Calculated properties

Ca₃Pd₂ [No. 127], neutral missing Pd atom (v_Pd), 30-atom host supercell, Ca-rich regime by MACE-MPA-0 (machine-learned potential) -> defect formation energy -0.07 eV
LaIrGe₂Si [No. 107], neutral Ir on the La site (Ir_La), vs. pure elements, 25 atoms/cell by PBEsol -> defect formation energy 5.18 eV
spinel mercury chromium selenide, neutral missing Cr atom (v_Cr), vs. pure elements, 28 atoms/cell by HSE06 (remark: doubtful: it includes the strain energy of another functional's geometry) -> defect formation energy 5.08 eV
Hf3Si2 [P4/mbm], neutral Hf interstitial, 30-atom cell, Hf-rich by r2SCAN (remark: doubtful) -> defect formation energy 6.00 eV
Co₂Ag₂Cu [No. 160], neutral missing Co atom (v_Co) (next to 6 Ag and 6 Co), vs. pure elements, 35 atoms/cell by r2SCAN -> defect formation energy 0.70 eV
La2Pt4SnSi3 [P-4m2], neutral La-on-Pt antisite (site 1 of 3), 30-atom cell, from the pure elements by PBEsol -> defect formation energy 2.40 eV
barium cobaltite [No. 166], neutral missing Co atom (v_Co) (site 2 of 2), vs. pure elements, 30 atoms/cell by PBEsol -> defect formation energy 4.12 eV
Hf2NbS3Te3 [P3m1], neutral Hf vacancy (next to 6 S), 36-atom cell, from the pure elements by r2SCAN+D3(BJ) -> defect formation energy 8.89 eV
Sc₄RuIr₃ [No. 139], neutral Ru on the Ir site (Ru_Ir) (site 2 of 2), vs. pure elements, 32 atoms/cell by r2SCAN -> defect formation energy 1.01 eV
Ga₆NP₅ [No. 21], neutral O interstitial defect (Oᵢ), vs. pure elements, 24 atoms/cell by MACE-MPA-0+D3(BJ) (machine-learned potential) -> defect formation energy -1.35 eV
FePd₉Sn₂ [No. 123], neutral O interstitial defect (Oᵢ), vs. pure elements, 24 atoms/cell by r2SCAN (remark: doubtful: it includes the strain energy of another functional's geometry) -> defect formation energy 1.53 eV
Hf₄NiSi [No. 97], neutral missing Si atom (v_Si), vs. pure elements, 24 atoms/cell by PET-OMAD-S (machine-learned potential) -> defect formation energy 3.25 eV
In₅Al₂P₄Sb₃ [No. 8], neutral Al self-interstitial (Alᵢ), vs. pure elements, 42 atoms/cell by PET-MAD-S 1.6 (machine-learned potential) -> defect formation energy 2.14 eV
Co₃CuAl₂ [No. 99], neutral missing Al atom (v_Al) (next to 4 Al, 6 Co and 4 Cu), vs. pure elements, 24 atoms/cell by AM05 (remark: doubtful: it includes the strain energy of another functional's geometry) -> defect formation energy 2.56 eV
Ba3Sr [Cmcm], neutral Ba vacancy (next to 4 Ba and 4 Sr), 32-atom cell, Sr-rich by PET-OMAD-S (machine-learned potential) -> defect formation energy 0.80 eV
BaPdZnAl [R3m], neutral Zn-on-Al antisite, 32-atom cell, from the pure elements by HSE06 (remark: doubtful: it includes the strain energy of another functional's geometry) -> defect formation energy 0.29 eV